{"compound": "reaction NiCp(NO)* → Ni(NO)* + (Cp)* on Ni(111)", "method": "harmonic transition-state theory on optB88-vdW//rev-vdW-DF2", "remark": "the same calculation in rev-vdW-DF2 missed its lab check on barriers; a ligand is bound by another atom than usual; only an estimate, as no saddle converged", "log10 of the reverse reaction rate per site in s⁻¹ at unit coverages and 300 °C": 6.2}
{"compound": "Si₀.₅Ge₀.₅(100)-p(2×2) (clean, asymmetric-dimer model)", "system": "surface Si atom (bonded to 3 Ge, and to Cl of the adsorbate; 0.5 Å below the adsorbate-free surface's top heavy atom) beside reacted BCl3 (split into BCl2 (on Ge) and Cl (on Si)), coverage 0.82 per nm²", "method": "r2SCAN on r2SCAN+rVV10 geometries", "remark": "one random arrangement of the alloy; other products may be lower", "initial-state Bader charge of Si (no core hole) [e]": 0.91, "Bader charge of Si with the core hole (hole charge included) [e]": 0.11}
{"compound": "clean Rh(111)", "system": "Cl atom (in Cl3W; bonded to W, and to Rh of the surface) of the adsorbed product of the step WCl4* → WCl3* + Cl* (earlier: WCl5 dissociates at its bond to Cl), coverage 1.01 per nm²", "method": "PBEsol ΔSCF on r2SCAN+rVV10 geometries", "remark": "not checked against measurements; the product may have lower forms", "BE(Cl 2p3/2) + Φ(adsorbate-free surface) − BE(Cl 2p3/2, Cl bonded to H in HCl gas) [eV]": -3.25}
{"compound": "surface decomposition of CH₃C(O)CHC(CH₂)O* to CH₃CCHC(CH₂)O* + O* on the Al termination of NiAl(100)", "method": "r2SCAN+rVV10//rev-vdW-DF2", "remark": "the same calculation in rev-vdW-DF2 missed its lab check", "intrinsic activation energy of the surface step, from the adsorbed reactant [eV]": 0.51}